The (100) facet of ordered InSe₀.₅S₀.₅ (Pmn2₁, #31) (film thickness 8.2 Å) was studied in HSE06@PBE, where its computed smallest direct gap equals 2.048 eV.

Within PBEsol, Al₂TiLa₃O₉ (P3̄m1, #164) is found to have a largest spin moment on one atom of 0.724 μB.

InAl₂B₃SbAs₅ (Cm, #8) was studied in PET-OMat-S (machine-learned potential), where its shear modulus (Hill average) equals 47.12 GPa, its Young's modulus (Hill average) equals 117.0 GPa, its highest zone-centre vibration of the computed cell equals 596.9 cm⁻¹, its energy of mixing from Al2InB3Sb6 and Al2InB3As6 in the Cm structure equals -37.05 meV/atom, its Poisson's ratio (Hill average) equals 0.241 and its Vickers hardness (empirical estimate) equals 7.115 GPa.

A neutral Li monovacancy (VLi) (next to 8 Li) in AuLi₃ (Fm3̄m, #225) (32-atom host supercell, Au-rich regime) was studied in LDA (remark: doubtful: it includes the strain energy of another functional's geometry), where its formation energy equals 0.2 eV.

Cd2HgS2Se (P3m1) was studied in HSE06@PBE, where its computed smallest direct gap equals 0.958 eV.

Within PBE+D3(BJ), ordered SnS₁.₅Se₀.₅ (P3m1, #156) is found to have a lattice constant a of 3.708 Å and a lattice constant c of 11.78 Å.

Al₄RhCo (R3̄m, #166) was studied in WC (remark: doubtful: it includes the strain energy of another functional's geometry), where its formation energy equals -0.5 eV per atom.

Within PBE, a (0001) film of Re3Ni (about 9 Å thick, with Co for the outermost Ni) is found to have a work function of 5.3 eV.